DFT results

formula & symmetry & case & functional & computed energy gap [eV] & measured \\
\hline
TiZr2GeO8 & Cmmm & (100) surface, 9.9 Å thick & HSE & 2.79 & - \\
La2GeI2 & P-3m1 & sheet, 1 layer & HSE06+D3(BJ) & 0.76 & - \\
BaZn2AlSn & I4mm & (100) surface, 6.9 Å film & HSE & 0.00 & - \\
TaMo7 & R-3m & (10-10) surface, 3.9 Å film & HSE & 0.00 & - \\
Cd4MgSe5 & Cm & - & HSE12s & 1.92 & - \\
BaSb2Ga2O7 & R32 & - & r²SCAN & 3.64 & - \\
Ca6Li2NaN3Te3 & C2/m & - & HSE12s & 1.29 & - \\
CuPAsN & C2 & - & GGA-PBEsol & 0.00 & - \\
silver antimony sulfide (AgSbS2) & P2/c & - & HSE & 1.36 & AgSbS2 (phase not stated): band gap = 1.72 eV \\
AlNi4 & - & (001) slab, ≈7 Å thick, Al → Ga substitution at the outermost Al sites & PBEsol+DMFT & 0.00 & - \\
NiTa8 & I4/mmm & (110) surface, 20.2 Å thick & optPBE-vdW & 0.00 & - \\
Au3Bi5Sb & P31m & (10-10) surface, 17.6 Å film & HSE & 0.00 & - \\
TaW4 & I4/m & (100) surface, 14.2 Å film & HSE & 0.00 & - \\
thallium(I) chloride (TlCl) & Fm-3m & (001) surface, 12.7 Å thick & TM & 3.00 & bulk TlCl (CsCl structure, Pm-3m): band gap = 3.25 eV (4.2 K, indirect, X6+ to R6-) \\
CdI2-type hafnium disulphide & - & free-standing 2D crystal, number of layers: 1 & PBE0@PBE & 2.91 & bulk HfS2 (P-3m1): band gap = 1.96 eV (indirect) \\
FePt4 & I4/m & (100) surface, 6.1 Å film & HSE12s & 0.00 & - \\